First-principles data

D022 Pd<sub>3</sub>In, input structure: variant 2 in space group I4/mmm / DFT (PBEsol) / energy of formation: -0.46 eV per atom